Simulation summary

Compound	Case	Functional	Remark	Vacancy-hop activation energy relative to Ru self-diffusion (migration barrier difference minus binding energy) [eV]
Hf on Ru's site in amorphous Ru70Ta30	mean over sites	DFT (r2SCAN)	this method missed its lab check; a learned potential made the glass; some hops differ from the host atom's; only 2 sites gave a value; sites were chosen for an easy hop of the host's atom	-1.28